First-principles data

When tetragonal Ga$_2$O$_3$(110) surface (I4/m) is calculated with r²SCAN, the surface energy per unit area is 0.64 J m⁻².
We ran r²SCAN on triclinic Rb$_3$K$_4$Mg$_8$Ga$_8$(NO)F$_{48}$·H$_2$O(1$\bar{1}$1) surface (P1) (remark: perhaps lowered by a distortion) and found that its surface energy per unit area is 0.64 J m⁻².
When the (11-22) surface of BiI2F (P-3m1) is calculated with r2SCAN+rVV10, the surface energy per unit area is 0.27 J m⁻².
We ran r²SCAN on tetragonal CoCa$_4$N$_4$(310) surface (I4/m) (remark: may be polar) and found that its surface energy per unit area is 0.44 J m⁻².